crystal & case & functional & result \\
\hline
TS for gas-phase protolytic ligand exchange between TiF4 and CH3CH(CH3)OH forming Ti(CH3CH(CH3)O)F3 with release of HF & singlet path & ωB97X-D3(BJ) & Ti-F distance (breaking bond) 2.12 Å; Mayer bond order of the scissile titanium–fluorine bond 0.43; H-O distance (breaking bond) 1.24 Å; Mayer bond order of the scissile hydrogen–oxygen bond 0.40; Ti-O distance (forming bond) 1.92 Å; BO_Mayer(Ti–O) of the forming bond 0.71 \\
reactant complex (RC) for the ligand-exchange reaction TiF4 + Al(CH3)2Cl → TiClF3 + Al(CH3)2F in the gas phase & singlet & ωB97X-D3(BJ) & d(Ti–F) for the bond broken by the reaction 2.03 Å; titanium-fluorine bond order from Mayer analysis for the bond that the reaction breaks 0.36; d(Al–Cl) for the bond broken by the reaction 2.11 Å; aluminum-chlorine bond order from Mayer analysis for the bond that the reaction breaks 1.18; r(Ti–Cl) for the bond made in the reaction 4.25 Å; MBO of the Ti–Cl bond that forms in the reaction 0.00 \\
exchange reaction TiF4(g) + SiH2Cl2(g) → TiClF3(g) + SiH2ClF(g) & - & ωB97X-D3(BJ) & reacting Ti-F bond length in reactant 1 1.74 Å; Mayer bond order in reactant 1 of the Ti–F bond involved in the reaction 0.98; net charge on the Ti atom in reactant 1 by Hirshfeld partitioning 0.84 e; Si–Cl bond length (reacting bond, second reactant) 2.04 Å; Mayer bond order of the second reactant's reacting silicon–chlorine bond 1.18; Hirshfeld partial charge on the Si atom of the second reactant 0.35 e \\